Computed values

With r2SCAN meta-GGA, we obtain for BaAuPb3 (space group I4mm) (remark: metallic, and in good metals electrons carry most of the heat) a κ$_e$ (Wiedemann–Franz, 300 K) of 24.00 W m-1 K-1, a Debye sound velocity of 1.11 km s⁻¹, a maximum sound velocity over all directions of 2.52 km s⁻¹, a slowest speed of sound in any crystal direction of 0.72 km s⁻¹, a Z$_{ac}$ (polycrystalline) of 24.1 MRayl and a minimum lattice thermal conductivity at room temperature (Cahill model) of 0.24 W m-1 K-1.